At the PBEsol ΔSCF on r2SCAN+rVV10 geometries level, an O atom (in C4H11O2Si; bonded to C and Si) of the adsorbed product of the step O-Si(nPr)(OMe)2* + H2O → O-Si(nPr)(OH)(OMe)* + MeOH (earlier: Si(nPr)(OMe)3 binds at O-H and loses OMe as MeOH) on amorphous SiO2 with 4.1 OH per nm² (coverage 0.69 per nm²) (remark: not checked against measurements; one small patch, and a learned potential made the glass; the surface is metastable, as it has a lower form; the product may have lower forms) shows a core-level O 1s binding-energy shift (relative to O bonded to C and Si in gaseous Si(nPr)(OMe)3) of -0.03 eV.
According to rev-vdW-DF2, the band of the Si-H stretch of SiH2 bonded to Cl and Ge (2 modes per cell) at the reacting site after the step SiH3Cl(g) → SiH2Cl* + H* (at the two atoms of one dimer (bare Si and bare Ge)) on (2×1) reconstruction of clean Si(001) (in-plane cell area of 2.4 nm²) (remark: the product may have lower forms) has an intensity-weighted mean harmonic frequency of 2151 cm⁻¹.
According to ωB97M-V/SMD//B3LYP-D4, In(OH)2(H2O)–AsH2 + H2O (aqueous In–As cleavage, InAs cluster model) (neat H₂O, hydrolytic route, 4 added explicit H₂O) (remark: this method missed its lab check; includes the metal's uptake of water; the metal may hold too few waters) has a ΔG(separated reactants → reactant complex) at 25 °C of -7.7 kJ/mol, a ΔG‡ of the first step (H transfer) measured from the separated reactants at 25 °C of 93.6 kJ/mol, a ΔG(separated reactants → intermediate) at 25 °C (bond intact, no new groups on the metal other than aqua ligands) of 39.2 kJ/mol and a Gibbs energy ΔG of the post-reactive complex relative to the reactants at infinite separation (25 °C) of 38.4 kJ/mol.
According to r2SCAN ΔSCF on r2SCAN+rVV10 geometries, a surface Hf atom (bonded to 3 O, 4 F and H; 2.2 Å below the adsorbate-free surface's top heavy atom) beside intact adsorbed SiH3(NiPr2) on fluorinated monoclinic HfO2(-111) with a surface F density of 18.3 × 10¹⁴ cm⁻² (adsorbed at an areal density of 0.76/nm²) (remark: its lab check passed, but had no case like this; the surface is metastable, as it has a lower form; a bond of the surface opens; less sure for a transition metal in a compound) has an initial-state term of ΔEB(Hf 4f7/2) relative to the substrate line of 0.63 eV.